First-principles data

With r2SCAN+rVV10, we obtain for a surface O atom (bonded to H and Si, and to B of the adsorbate; level with the adsorbate-free surface's top heavy atom) beside intact adsorbed BCl3 on OH/H-terminated Si0.5Ge0.5(100) (OH on Si and H on Ge of each dimer, alternating sides along the row) (coverage 0.82 per nm²) (remark: one random arrangement of the alloy) a bond length O-H of 0.97 Å, a bond length O-Si of 1.79 Å and a bond length O-B (to the adsorbate) of 1.54 Å.